DFT results

Q: What does HSE06 give for Ag2CuF6 (No. 14)?
A: The calculated band gap is 1.8 eV.

Task: estimate the r2SCAN result for Eu6TeO12 (No. 148).
Answer: mean Bader basin volume (Eu) 15.3 Å³, mean Bader basin volume (Te) 8.8 Å³ and mean Bader basin volume (O) 14.4 Å³

Task: estimate the r2SCAN+U result for CdIn2UCl8 (No. 10).
Answer: formation energy -1.5 eV/atom

Task: estimate the r2SCAN+rVV10 result for K5BiCl8 (I-4).
Answer: electrons per atom (filled shells, K 3p) 6.0, band centre from the valence band top (filled shells, K 3p) -11.26 eV, electrons per atom (filled shells, Bi 6s) 2.0, band centre from the valence band top (filled shells, Bi 6s) -8.96 eV, electrons per atom (filled shells, Bi 6p) 1.8 and electrons per atom (filled shells, Cl 3p) 5.7